Simulation summary

Ba2MgB2S6 (space group C2/m), neutral B monovacancy (V_B), simulation box of 33 atoms | DFT-r2SCAN | net spin moment of the cell 1 μB | largest spin moment on one atom 0.215 μB
ordered Ta0.2Nb0.8C (space group R-3m), neutral Nb monovacancy (V_Nb) (site 1 of 2), supercell size: 40 atoms, reference: pure elements | DFT-HSE06 (remark: doubtful: it includes the strain energy of another functional's geometry) | defect formation energy 5.00 eV
Hf4SnSe9Te (space group Cm), atomically thin sheet, 2L | r2SCAN+D3(BJ) | ionization potential 5.59 eV
TiFeCo4 (space group F-43m) | DFT-PBEsol (remark: doubtful) | density of states within about 0.4 eV of the Fermi level 1.203 states/eV per atom | spin polarisation near the Fermi level -56.36 % | largest spin moment on one atom 2.762 μB
IrNiCuAl (space group F-43m) | PET-OMat-S (machine-learned potential) | energy of formation -0.39 eV per atom
ordered In0.5Ga0.5MnO3 (space group R3), Pb incorporated on the Ga sublattice (Pb_Ga), 1 in every 4 substituted | DFT-r2SCAN | lattice constant a 5.211 Å | lattice constant c 13.80 Å | mean distance from the doped site to its 6 nearest neighbours 2.433 Å | change in volume per atom 1.689 %
pyrite PtN2 | DFT (LDA) | hole mass (harmonic mean over directions) 0.278 m_e
Hf2PtS6 (space group P-3m1), neutral Hf-on-Pt antisite (Hf_Pt), simulation box of 36 atoms | rVV10 | calculated widest gap near the Fermi level 0.706 eV | calculated gap between filled and empty levels 0.706 eV
Mo3Ru5 (space group P-6m2), (11-20) surface, 6.8 Å film | r2SCAN+D3(BJ) | density of states within about 0.2 eV of the Fermi level 1.113 states/eV per atom
La2Rh3Al (space group R-3m), neutral Al-on-Rh antisite (Al_Rh), supercell size: 24 atoms, reference: pure elements | DFT-r2SCAN | defect formation energy 1.26 eV
Pb2HgS2I2 (space group C2/m), neutral Pb monovacancy (V_Pb), supercell size: 35 atoms, reference: pure elements | r2SCAN+rVV10 | defect formation energy 3.89 eV
AlB3N4 (space group P-43m), neutral N monovacancy (V_N), supercell size: 64 atoms, reference: pure elements | r2SCAN+rVV10 (remark: doubtful: it includes the strain energy of another functional's geometry) | defect formation energy 5.18 eV
CuHfNS (space group R-3m), (11-20) slab, 9.0-Å-thick slab | DFT (LDA) | electron affinity 4.53 eV
Te (space group Pm-3m), (311) slab, 9.5-Å-thick slab | DFT-HSE06 | calculated band gap 0.00 eV [experimental value: bulk Te (P3121): band gap = 0.33 eV (298 K)]
WV2O6 (space group P42/mnm), Cr substituting for W, 1 in 4 | DFT-HSE06 | density of states within about 0.4 eV of the Fermi level 0.002 states/eV per atom | net spin moment of the cell 16 μB | largest spin moment on one atom 2.591 μB
3R-AgNiO2 | DFT-PBEsol (remark: doubtful: it relaxed to a cell whose proportions differ from the given one's by over 8%) | net moment 0.19 μB per atom
NbMo5Pt2 (space group P-4m2) | DFT-r2SCAN | volume 15.8 Å³ per atom
ZnSnAsSb (space group Cc), Pb incorporated on the Sn sublattice (Pb_Sn), 1 in every 8 substituted | optB86b-vdW (remark: doubtful: it includes the strain energy of another functional's geometry) | substitution energy 0.59 eV
Sc4RuCu2Ga (space group R-3m), Si incorporated on the Ga sublattice (Si_Ga), 1 in every 4 substituted | DFT-HSE06 | substitution energy -0.23 eV
InAl2B3N6 (space group Cm), neutral Al monovacancy (V_Al) (4-fold site), supercell size: 36 atoms, reference: pure elements | WC (remark: doubtful: it includes the strain energy of another functional's geometry) | defect formation energy 7.17 eV
FePt2Ni (space group I-4m2), (100) slab, 5.6-Å-thick slab | DFT (LDA) | net moment 1.09 μB per atom
ordered W0.4Mo0.6S1.2Se0.8 (space group Cm), atomically thin sheet, 1 layer thick | HISS+SOC | electron affinity 4.08 eV
Ca2SnTe3 (space group P-3m1), (11-20) slab, 8.9-Å-thick slab | TASK | ionization potential 4.39 eV
Ba2BiNbO6 (space group C2/c), Zr substituting for Bi, 1 in 4 | r2SCAN+rVV10 (remark: doubtful: it includes the strain energy of another functional's geometry) | substitution energy -5.86 eV
Sc3SnO (space group Pm-3m), C substituting for O, 1 in 8 | r2SCAN+D3(BJ)-ATM | substitution energy 3.46 eV
Pd3Ag4 (space group Immm) | EAM (force field) (remark: without LO-TO splitting) | top optical phonon 190 cm⁻¹
Au2InSn3 (space group P-6m2) | DFT-PBEsol | density of states within about 0.4 eV of the Fermi level 0.449 states/eV per atom
Hf2ZrSn2S10 (space group Cm) | rVV10 | calculated smallest direct gap 0.533 eV
PdRhSe3 (space group R-3), Nb substituting for Rh, 1 in 6 | r2SCAN+SOC (remark: doubtful: it includes the strain energy of another functional's geometry) | substitution energy -0.76 eV
InGa2N3 (space group Pmn21) | SCAN+rVV10 | calculated band gap 0.83 eV
Ba2Sc2O5 (space group Pbam), P substituting for O (site 2 of 3), 1 in 20 | DFT-PBEsol | net spin moment of the cell 1 μB | largest spin moment on one atom 0.452 μB
Ca2RuH6 (space group Fm-3m), (111) slab, 8.2-Å-thick slab | DFT-HSE06 | ionization potential 4.75 eV